When a neutral Pt vacancy (site 2 of 4) in Pt4SSe2Te5 [P3m1] (36-atom cell, from the pure elements) is calculated with optB88-vdW (remark: doubtful: it includes the strain energy of another functional's geometry), the E_form is 1.34 eV.
We ran PET-OMat-S (machine-learned potential) on the neutral point defect N_i in C2 N2 Nb3 Ti1 [I4/mmm, No. 139] (32-atom simulation cell, with respect to the elemental phases) and found that its E_form is 3.03 eV.
When the neutral point defect O_i in K3 Ni1 O2 [P42/mnm, No. 136] (24-atom simulation cell, with respect to the elemental phases) is calculated with r²SCAN, the E_form is -2.16 eV.
When a neutral Zn vacancy in MgZrRhZn [F-43m] (32-atom cell, from the pure elements) is calculated with PET-OMat-S (machine-learned potential), the E_form is 0.91 eV.
When the neutral point defect v_P (next to 3 Al and 1 Ga) in Al2 Ga1 P3 [P3m1, No. 156] (24-atom simulation cell, with respect to the elemental phases) is calculated with SevenNet-0+D3(BJ) (machine-learned potential), the E_form is 3.41 eV.
When the neutral point defect v_As (next to 6 In) in Al1 As3 In2 [P-3m1, No. 164] (24-atom simulation cell, with respect to the elemental phases) is calculated with PBEsol, the E_form is 0.35 eV.
We ran PET-OMat-S+D3(BJ) (machine-learned potential) on the neutral point defect v_Al (site 3 of 4) in Al6 As5 P1 [Cm, No. 8] (36-atom simulation cell, with respect to the elemental phases) and found that its E_form is 4.40 eV.
When a neutral N vacancy (site 4 of 7) in In2Ga6N7As [P3m1] (48-atom cell, from the pure elements) is calculated with HSE06 (remark: doubtful: it includes the strain energy of another functional's geometry), the E_form is 3.13 eV.
We ran vdW-DF2 on a neutral Se-on-S antisite (site 3 of 6) in Pt2S3Se [P3m1] (36-atom cell, from the pure elements) (remark: doubtful: it includes the strain energy of another functional's geometry) and found that its E_form is 0.41 eV.
We ran r²SCAN on a neutral Mg vacancy in MgAgF4 [P21/c] (24-atom cell, from the pure elements) and found that its E_form is 10.31 eV.
When the neutral point defect Zr_W in Si8 Ti1 W2 Zr1 [C222, No. 21] (24-atom simulation cell, with respect to the elemental phases) is calculated with WC (remark: doubtful: it includes the strain energy of another functional's geometry), the E_form is -0.81 eV.
When the neutral point defect Nb_Ga in C1 Ga1 Nb1 Ti1 [P-3m1, No. 164] (32-atom simulation cell, with respect to the elemental phases) is calculated with PET-OMat-S (machine-learned potential), the E_form is 1.63 eV.